First-principles data

formula  symmetry  system  method  remark  result
amorphous mixed oxide of indium, gallium and zinc in the atomic proportions 1:3:2  -  O atom (neighbours Ga at 1.90 Å (which has 5 O), Ga at 1.96 Å (5 O), Zn at 2.03 Å (4 O), Zn at 2.12 Å (5 O); 2.67 Å from the defect) at interstitial H (charge 0; as H on metal; nearest metals Zn at 1.6 Å, Ga at 2.5 Å, Zn at 2.8 Å, Ga at 3.0 Å and In at 3.2 Å)  LAK on r2SCAN geometries  a learned potential made the glass; the structure isn't a minimum in HSE06; this form is never the stable one in HSE06  ¹⁷O isotropic hyperfine coupling constant -35.6 MHz; oxygen-17 principal hyperfine parameter A of smallest magnitude -19.5 MHz; oxygen-17 principal hyperfine parameter A of intermediate magnitude -19.7 MHz; largest-magnitude principal value of the ¹⁷O hyperfine tensor -67.5 MHz
lone Ru adatom on an Cr-doped Ru(0001) surface (1/4 of top-layer sites substituted)  -  -  RPBE  the same calculation in r2SCAN+rVV10 missed its lab check on metal adatoms; functionals disagree on its spin; the added element's arrangement is assumed  energy of adsorption from the free atom (negative for stable adsorption) -5.035 eV
gas-phase ion-pair formation e⁻ + SiH2(NsBu2) → SiH2⁻ + NsBu2⁺ (rearranged) + e⁻  -  -  r2SCAN-D4//ωB97X-D3(BJ)  not checked against measurements  thermochemical threshold at 0 K 6.24 eV
SiOCH, modeled as methylated amorphous SiO2 with 2.8 Si-CH3 and 1.4 OH per nm²  -  RuO4 adsorbed on a full inhibitor layer of (dimethylamino)trimethylsilane (bound by SiMe3(NMe2) + H* → SiC3H9* + C2H7N; 0.7 per nm²), 1.45 nm² cell, gas at 10 Pa  transition-state theory on ωB97M-V//r2SCAN+rVV10  not checked against measurements; one patch of a glass that a learned potential made; the slab may have a lower form; with estimated vibrations  log10(equilibrium coverage) of the molecularly adsorbed species at 250 °C, as a fraction of sites and with reactions neglected -6.6
gaseous BBr3(NCMe)  -  name: (acetonitrile)tribromoboron  r2SCAN-D4//ωB97X-D3(BJ)  not checked against measurements  vertical ionization potential 8.68 eV; ionization energy (adiabatic) 8.61 eV; vertical electron affinity 0.16 eV; adiabatic electron affinity 1.63 eV; first VDE of the corresponding monoanion 3.22 eV
zinc-blende GaAs  F-43m  Mo at an interstitial site, neutral  HSE06 (partly with r2SCAN force constants) + T-matrix  not checked against measurements; from a small supercell, whose images affect the defect strongly  phonon frequency at the scattering resonance 4.0 THz
gas-phase reaction BMe2(iPr) → BHMe2 + propene  -  -  CCSD(T)//PBE0-D3(BJ)  the same calculation in ωB97M-V missed its lab check  ΔH‡_298K for a single step 136.0 kJ mol⁻¹
monoclinic ZrO2(-111) hydroxylated to 4.5 bridged OH groups/nm²  -  C atom (bonded to O and Mo; one of 6 alike) of intact adsorbed Mo(CO)6, coverage 0.75 per nm²  PBEsol ΔSCF on r2SCAN+rVV10 geometries  its lab check passed, but had no case like this; less sure, as electrons probably drifted into a level that the hole pulls down  binding energy E_b of the carbon 1s level with respect to the vacuum level of the surface without adsorbates (calibrated to one measured line) 292.73 eV
amorphous indium zinc oxide with an atomic In:Zn ratio of 1:2  -  O atom (neighbours Zn at 1.98 Å (which has 4 O), In at 2.06 Å (5 O), In at 2.10 Å (5 O); 2.53 Å from the defect) at an O vacancy (charge 0; the missing O was bonded to 2 In and 2 Zn; nearest metals In at 2.0 Å, Zn at 2.0 Å, Zn at 2.1 Å, In at 2.4 Å and Zn at 3.4 Å)  r²SCAN  not checked against measurements; a learned potential made the glass; it may ionize in a larger cell; with the core hole its sign may differ  O 1s XPS binding energy shift (initial-state approximation) referenced to the mean of all O sites in the defect-free film 0.01 eV; defect-induced initial-state shift in the O 1s binding energy of the same atom 0.63 eV
one Pt atom on free-standing monolayer h-BN with a single N vacancy  -  where it lands from above, in a periodic sheet of 71 atoms  HSE06+rVV10 on r2SCAN+rVV10 geometries  -  HOMO level, with the atom-side vacuum level as zero -3.97 eV; energy of the lowest unoccupied state referenced to the atom-side vacuum level -2.31 eV
an isolated pair of neutral Al and Sb atoms  -  lowest electronic state found, spin-unrestricted  scalar-relativistic r2SCAN  -  total spin squared ⟨S²⟩ at an interatomic distance of 0.2 Å 0.00; total spin squared ⟨S²⟩ at an interatomic distance of 0.25 Å 0.00; total spin squared ⟨S²⟩ at an interatomic distance of 0.3 Å 2.01; total spin squared ⟨S²⟩ at an interatomic distance of 0.35 Å 2.01; total spin squared ⟨S²⟩ at an interatomic distance of 0.45 Å 2.01; total spin squared ⟨S²⟩ at an interatomic distance of 0.5 Å 2.01
Si(100)-(2×1) with mixed OH/H termination, one OH and one H on every dimer, all OH on a common side of the row  -  etch step (*Si)2(*SiH)Si(OH) + H2O(g) + H2O(g) → (*Si)2Si(OH)2 + *SiH2 + H2O(g) (H2O breaking the Si-Si dimer bond, with a second H2O as the proton's relay), 1.18 nm² cell  r2SCAN+rVV10  -  silicon-oxygen distance in the transition-state geometry, for the bond that forms 1.74 angstrom; oxygen-hydrogen distance in the transition-state geometry, for the bond that forms 1.16 angstrom; silicon-hydrogen distance in the transition-state geometry, for the bond that forms 2.53 angstrom; O-H interatomic distance at the saddle point, shorter of two bonds the reaction breaks 0.99 angstrom; r‡(O-H), longer of two cleaved bonds 1.24 angstrom; r‡(Si-Si), bond cleaved in the reaction 3.58 angstrom